Simulation summary

formula & symmetry & functional & volume-normalised absorption cross-section of a small spherical particle in water over 400–700 nm [μm²/μm³] & volume-normalised absorption cross-section of a small spherical particle in water over 700–1350 nm [μm²/μm³] \\
\hline
La5NbN6 & C2/m & r2SCAN meta-GGA & 9.5 & 17 \\
orthorhombic TiRuSi & #62 & r2SCAN meta-GGA & 10 & 3.4 \\
BiO2 & P42/mnm & r2SCAN meta-GGA & 7.8 & 27 \\
Ba2AuAl6Si4 & R-3m & r2SCAN meta-GGA & 9.2 & 5.1 \\
ZrFeSi2 & Pnma & r2SCAN meta-GGA & 10 & 2.5 \\
MgPd4Sn5 & C2/m & r2SCAN meta-GGA & 17 & 4.2 \\
orthorhombic Zn5Ge & #65 & r2SCAN meta-GGA & 4.6 & 1.2 \\
monoclinic PdPtBi & #12 & r2SCAN meta-GGA & 18 & 4.2 \\
hexagonal LiHg3 & #194 & r2SCAN meta-GGA & 11 & 3.6 \\
Nb4NiInC2 & P-6m2 & r2SCAN meta-GGA & 11 & 3.9 \\
hexagonal HfPdAl & #190 & r2SCAN meta-GGA & 14 & 3.8 \\
trigonal V4Au2CN & #164 & r2SCAN meta-GGA & 14 & 3.9 \\